DFT results

Within PBEsol, CsNdNi4As4 (space group C2/m, No. 12) is found to have a ⟨dNN⟩ (Nd site, 8-fold coordination) of 3.226 angstrom.